{"formula": "Mo2 Ta2 W3", "sg": "R-3m, No. 166", "xc": "EAM (force field)", "bulk modulus B [GPa]": 257}
{"formula": "Ba1 Ca1 Sn2 Zn2", "sg": "P-3m1, No. 164", "xc": "PBEsol", "bulk modulus B [GPa]": 43}
{"formula": "HfTi3N4", "sg": "Pmmm", "xc": "r2SCAN", "bulk modulus B [GPa]": 283}
{"formula": "Cu1 La2 Pt1 Zn4", "sg": "Amm2, No. 38", "xc": "PET-MAD-S 1.6 (machine-learned potential)", "bulk modulus B [GPa]": 76}
{"formula": "Ca1 Cl1 O1", "sg": "C2/m, No. 12", "xc": "PBEsol+D3", "bulk modulus B [GPa]": 36}
{"formula": "Pd4 Sn1", "sg": "Cmmm, No. 65", "xc": "PBEsol", "bulk modulus B [GPa]": 157}
{"formula": "Cd1 Hg1 Te4 Zn2", "sg": "Amm2, No. 38", "xc": "Stillinger-Weber (force field)", "bulk modulus B [GPa]": 47}
{"formula": "As1 Au1 Ca1 Sr1", "sg": "F-43m, No. 216", "xc": "LDA", "bulk modulus B [GPa]": 59}
{"formula": "Ge1 H3 Rb1", "sg": "P21/m, No. 11", "xc": "N12", "bulk modulus B [GPa]": 9}
{"formula": "Bi1 Ga1 In3 P3", "sg": "Pmm2, No. 25", "xc": "PBEsol", "bulk modulus B [GPa]": 58}
{"formula": "Na2 Sc1 Se4 Y1", "sg": "P2/m, No. 10", "xc": "PBEsol", "bulk modulus B [GPa]": 44}
{"formula": "Al1 Ni1 Zr2", "sg": "Pmm2, No. 25", "xc": "HSE06", "bulk modulus B [GPa]": 112}
{"formula": "Ge1 In2 Te4", "sg": "C2/m, No. 12", "xc": "MACE-MPA-0 (machine-learned potential)", "bulk modulus B [GPa]": 31}
{"formula": "Ga3AlN3Sb", "sg": "Amm2", "xc": "HSE06", "bulk modulus B [GPa]": 102}
{"formula": "Cd2SnSiN4", "sg": "I-4", "xc": "PET-OMAD-S (machine-learned potential)", "bulk modulus B [GPa]": 148}
{"formula": "Co1 Rh1 Sc1 Si2", "sg": "I-4m2, No. 119", "xc": "HSE06", "bulk modulus B [GPa]": 177}